DFT results

| formula | space group | method | energy separation ΔE to the next valence band [eV] |
|---|---|---|---|
| orthorhombic PdCs2SeS | Imm2 | r2SCAN+rVV10 | 0.45 |
| monoclinic ThB4O8 | C2/c | r²SCAN | 0.07 |